Computed values

Q: What does rSCAN give for β-titanium?
A: The DOS near EF (about ±0.4 eV) is 2.181 states/eV per atom.

Q: What does DFT (r2SCAN) give for W3Mo3Nb2Ta4 (R-3m) (1/1 SL)?
A: The DOS near EF (about ±0.4 eV) is 0.642 states/eV per atom.

Task: estimate the DFT-PBEsol result for ZrTaV2GeSi (P4mm) (1 + 1 superlattice).
Answer: DOS near EF (about ±0.4 eV) 0.487 states/eV per atom

Task: estimate the WC result for Fe3CoAl4 (P4/mmm).
Answer: DOS near EF (about ±0.4 eV) 0.956 states/eV per atom, spin polarization near the Fermi level -49.78 % and maximum spin magnetic moment on a single atom 0.723 μB

Task: estimate the DFT-PBEsol result for ZrTiNb4Cd2 (Pmmm) (2 + 2 superlattice).
Answer: DOS near EF (about ±0.4 eV) 1.165 states/eV per atom

Task: estimate the DFT (r2SCAN) result for TaHfSi (Pnma).
Answer: DOS near EF (about ±0.4 eV) 0.499 states/eV per atom

Task: estimate the DFT-PBEsol result for SnGaCr2V2C2 (P-3m1) (2/2 SL).
Answer: DOS near EF (about ±0.4 eV) 0.842 states/eV per atom, spin polarization near the Fermi level 2.00 % and maximum spin magnetic moment on a single atom 0.437 μB

Q: What does HSEsol give for Ta3Nb3Te2 (R32) (1 + 1 superlattice)?
A: The DOS near EF (about ±0.4 eV) is 0.401 states/eV per atom.

Q: What does DFT (r2SCAN) give for tungsten diboride (R-3m)?
A: The DOS near EF (about ±0.4 eV) is 0.266 states/eV per atom.

Experimentally, CoNi (Fm-3m) has an ordered moment of 1.8 μB (for Co, neutron diffraction).
Q: What does DFT (r2SCAN) give for L10 CoNi (P4/mmm) (1 + 1 superlattice)?
A: The DOS near EF (about ±0.4 eV) is 0.799 states/eV per atom, the spin polarization near the Fermi level is -68.52 % and the maximum spin magnetic moment on a single atom is 1.964 μB.

Task: estimate the BLYP result for ordered Hf0.5Zr0.5Ge2 (Amm2) (1/1 SL).
Answer: DOS near EF (about ±0.4 eV) 0.296 states/eV per atom

Task: estimate the DFT-PBEsol result for InTlHf2Sc4 (P4/mmm) (3/3 SL).
Answer: DOS near EF (about ±0.4 eV) 0.996 states/eV per atom